Calculated properties

- hexagonal GaN, Cd$_\text{Ga}$–Fe$_\text{Ga}$ center, lowest formation energy configuration for each q: HSE06 hybrid DFT (remark: the spin is unsure; a charge isn't stable at this strain; not checked against measurements) change in formation energy at -2% biaxial strain in the (001) plane (charge +1, Fermi level at the valence band top) 312 meV